At the SOGGA level, the Co_Ge× defect in Co₇Ge (Pmm2, No. 25) (supercell size: 32 atoms) shows a density of states within about 0.4 eV of the Fermi level of 1.081 states/eV per atom, a spin polarisation near the Fermi level of -56.35 %, a net spin moment of the cell of 43.6 μB and a largest spin moment on one atom of 1.638 μB. At the HISS level, TaSn₂PtSe₈ (Pm, No. 6) shows a density of states within about 0.4 eV of the Fermi level of 0.161 states/eV per atom. At the AM05 level, the As_Si defect in Sc₂Fe₃Si (P6₃/mmc, No. 194) (1-in-6 replacement) shows a density of states within about 0.4 eV of the Fermi level of 0.856 states/eV per atom, a spin polarisation near the Fermi level of -20.14 %, a net spin moment of the cell of 24.15 μB and a largest spin moment on one atom of 1.626 μB. At the r2SCAN+rVV10 level, the Pt_Sc× defect in ScPt₃Al₂ (P6₃/mmc, No. 194) (supercell size: 48 atoms) shows a density of states within about 0.4 eV of the Fermi level of 0.286 states/eV per atom.